DFT results

CsCu3O2 (space group P-3m1) by DFT-HSE06 → calculated least direct gap 3.00 eV
Ba4NTe2Cl (space group P4mm, tetragonal) by DFT-HSE06 → calculated least direct gap 1.68 eV